Simulation summary

r2SCAN gives BaVN2 (Cmce, No. 64) (at a temperature of 600 K) a lattice thermal conductivity within one 100 nm grain (a) of 2.1 W/(m K), a lattice thermal conductivity within one 100 nm grain (b) of 0.83 W/(m K) and a lattice thermal conductivity within one 100 nm grain (c) of 2.2 W/(m K). r2SCAN+SOC gives conduction-band electrons in Cu3TaSe2S2 (Cmm2, No. 35) a Seebeck coefficient at 900 K (doping 1e+18 per cm³) of -748 μV/K, a Seebeck coefficient at 900 K (doping 1e+19 per cm³) of -549 μV/K, a Seebeck coefficient at 900 K (doping 1e+20 per cm³) of -351 μV/K and a Seebeck coefficient at 900 K (doping 1e+21 per cm³) of -156 μV/K.